r²SCAN predicts that LaNiAl4Ge2 in R-3m, No. 166 has a ΔEf of -0.57 eV atom⁻¹.
PET-OMat-S (machine-learned potential) gives VNb2TaC4 in Pmm2, No. 25 a bulk modulus B0 of 286 GPa.
PBEsol gives MnCo in Pm-3m (+3.6% biaxial strain in the (110) plane, other dimensions held) a D(E) averaged from about 0.2 eV below to about 0.2 eV above EF of 0.913 states/eV per atom, a Fermi-surface average of vF of 3.093 10⁵ m/s, a spin polarisation in the vicinity of the Fermi level of 83.14 %, a largest on-site spin moment of 2.839 μ_B, a strain energy of 42.91 meV atom⁻¹ and an average in-plane stress (tensile positive) of 15.65 GPa.
LDA predicts that ordered In0.5Al0.5Si in P4/mmm, No. 123 has a ΔEf of 0.28 eV atom⁻¹.
HSE06+D3(BJ) predicts that WTiS3Te in P3m1 (remark: without LO-TO splitting) has a highest optical phonon frequency at Γ of 437 cm-1.
r2SCAN+SOC gives In4Co4BiSb3 in P-43m, No. 215 a D(E) averaged from about 0.4 eV below to about 0.4 eV above EF of 0.745 states/eV per atom.
PET-OMat-S (machine-learned potential) gives Ti4WZn3 in P4/mmm, No. 123 a cell volume per atom of 15.8 Å^3/atom.
optB86b-vdW predicts that ZrAl2Ga in P4/mmm, No. 123 has a cell volume per atom of 17.1 Å^3/atom.
PBEsol predicts that LuAlTa2O8 in Cmmm has a low-frequency dielectric constant of 55.9.
MACE-MPA-0 (machine-learned potential) predicts that Rh4GaAlSn2 in Pmmm has a ΔEf of -0.56 eV atom⁻¹.
r²SCAN predicts that Cu2Al2SO3 in Cm, No. 8 (remark: without LO-TO splitting) has a highest optical phonon frequency at Γ of 662 cm-1.
r2SCAN+D3(BJ) gives Rb2ZnO2 in Ibam a ΔEf of -1.47 eV atom⁻¹.